Formula, Symmetry, System, Method, Remark, Result
cobalt, No. 194, "cleavage fracture on a (0001) plane decorated with Hf_Co substitutional defects, 4.78 Hf atoms/nm² (1 per 4 primitive surface cells), charge-neutral supercell, cleaved between atomic layers 1.98 Å apart", PBEsol, not checked against measurements, change in the rigid work of separation per Hf atom (from the pure crystal's) -0.30 eV; peak traction (in rigid separation) 33.5 GPa; relative change in the peak traction (from the pure crystal's) -7.7 %
Mg3CdTe4, No. 215, "titanium at the cadmium position (TiCd), alloy with ordered site occupancies", r2SCAN+rVV10, the spin is unsure, "unpaired electrons (charge +2) 0.0; unpaired electrons (charge +1) 1; unpaired electrons (charge 0) 2; local moment on the Ti atom (charge +1, in its PAW sphere) 0.96 μB; local moment on the Ti atom (charge 0, in its PAW sphere) 1.65 μB"
interstitial H in amorphous In-W-Zn oxide (In:W:Zn = 3:1:2), -, mean over sites, HSE06 (relaxed in HSE06), "a learned potential made the glass; not checked against measurements; the RPA puts such levels lower in energy; single trapped electrons weren't searched, and may be lower in hybrids", "transition level below conduction band (+1/-1) -0.01 eV; transition level below conduction band (+1/-1, after any downhill hop at each charge) 0.00 eV; transition level below conduction band (+1/-1, counting only the hydride at -1) -0.32 eV"
Zn4SeS3, No. 215, "bismuth at the zinc position (BiZn), alloy with ordered site occupancies", r2SCAN with HSE06 band edges + a polaron self-interaction correction, such peaks were too low in GaN, emission peak if radiative (hole capture at charge 0) 1.51 eV
gas-phase ion-pair formation e⁻ + TiCpBr2 → TiBr2⁺ + Cp⁻ + e⁻, -, -, CCSD(T)//ωB97X-D3(BJ), not checked against measurements; some of this molecule's thresholds have a large triples correction, thermochemical threshold energy at 0 K 10.47 eV
bare (0001) β-Si3N4, -, "Si atom (in Cl2HSi; bonded to H and 2 Cl, and to N of the surface) of reacted SiHCl3 (split into Cl2HSi (on N and Si) and Cl (on Si)), adsorbate coverage of 0.67 per nm²", r2SCAN ΔSCF on r2SCAN+rVV10 geometries, "not checked against measurements; the surface is metastable, as it has a lower form; other products may be lower", core-level Si 2p3/2 binding-energy shift (relative to Si bonded to H and 3 Cl in gaseous SiHCl3) -1.14 eV; initial-state part of the Si 2p3/2 shift (relative to Si bonded to H and 3 Cl in gaseous SiHCl3) 0.24 eV; final-state (screening) part of the Si 2p3/2 shift (relative to Si bonded to H and 3 Cl in gaseous SiHCl3) -1.38 eV
HfO2, Pca21, "Mg on Hf's site next to Si on Hf's site, charge -3, spin 1/2, about C1 symmetry, nucleus: O with 1 Si at 1.67 Å, 1 Mg at 2.11 Å and 1 Hf at 2.14 Å, 1.67 Å from the atom with the most spin", PBEsol on HSE06 geometries, the electron may be partly the host's own, isotropic ¹⁷O hyperfine coupling a -40.0 MHz; axial ¹⁷O hyperfine coupling b (A∥ = a + 2b) -9.43 MHz; net spin on the atom (in its Voronoi cell) 0.057 electrons
bare (111)-oriented aluminum surface, -, "ordered monolayer of the carboxylic acid C11H5F17O2 (R-COOH → RCOO* + ½ H2, R = 1H,1H,2H,2H-perfluorodecyl), molecular coverage 2.42 nm⁻², 1 per periodic cell", r2SCAN+rVV10 on rev-vdW-DF2 geometries, not checked against measurements, work function of the uncoated surface 4.16 eV
C at the coincidence-site interface joining W(001) to TiN(001), -, "1 solute per 0.80 nm², 8:9 surface unit cell match, twist angle 45°, TiN strain -0.2% and -0.2%", PBEsol, "the same calculation in r2SCAN missed its lab check; an idealized interface, with no sites tried inside the TiN", Rice-Wang change in the work of separation per solute atom (negative if embrittling) (solute on the W fracture surface) -1.09 eV
the reaction AlI3* + NiCl2* → AlClI3* + NiCl* on Al-terminated NiAl(100), -, -, r2SCAN+rVV10//rev-vdW-DF2, "the same calculation in rev-vdW-DF2 missed its lab check; close to its periodic image, so may depend on the cell's size; further bonds break past the saddle", activation barrier from the separately adsorbed reactants 0.47 eV
hexagonal La2O3, P-3m1, "Hf on La's site next to a vacancy of O, charge -2, spin 3/2, on the O site with 4 La at a mean 2.39 Å, about C3v symmetry", PBEsol on HSE06 geometries, the ground state is unsure, net spin on all the Hf atoms 0.26 electrons; net spin on all the La atoms 1.82 electrons; net spin on all the O atoms 0.92 electrons
reaction Si2H6* + Cl* → SiH3SiH2* + HCl* on Ni-terminated δ-Ni2Si(100) (axes b < a < c) precovered with 5.7 Cl per nm², -, in-plane cell area 1.05 nm², harmonic transition-state theory on rev-vdW-DF2, "this method missed its lab check on clean surfaces' barriers; the layer rearranges into a higher form than its reference, and a lower one may exist; it may split as it lands", "log10 of the forward rate constant in s⁻¹ (200 °C, per site at unit coverages) -1.7; log10 of the forward rate constant in s⁻¹ (300 °C, per site at unit coverages) 0.9; log10 of the forward rate constant in s⁻¹ (400 °C, per site at unit coverages) 2.8"